Calculated properties

With GGA-PBEsol, we obtain for silver at the (21-31) twin interface in hexagonal close-packed ruthenium (1.07 solute atoms per nm²) (remark: the same calculation in r2SCAN missed its lab check) a segregation energy from its most stable site in bulk Ru (negative if bound) (most stable site) of -0.90 eV.